Simulation summary

diamond cubic Si (Fd-3m), Te on Si's site, neutral, 1e20 defects/cm³ by PBEsol (partly with r2SCAN force constants) + T-matrix and Boltzmann transport (remark: the same calculation in r2SCAN missed its lab check; rough, as its electronic state depends on the k-points; sensitive to a small gap between the defect's levels) -> mean phonon-defect scattering rate from the force-constant change alone (1 THz) 0.43 ns⁻¹, mean phonon-defect scattering rate from the force-constant change alone (1.5 THz) 2.7 ns⁻¹, mean phonon-defect scattering rate from the force-constant change alone (2 THz) 13 ns⁻¹, mean phonon-defect scattering rate from the force-constant change alone (3 THz) 180 ns⁻¹, mean phonon-defect scattering rate from the force-constant change alone (4 THz) 92 ns⁻¹, mean phonon-defect scattering rate from the force-constant change alone (6 THz) 96 ns⁻¹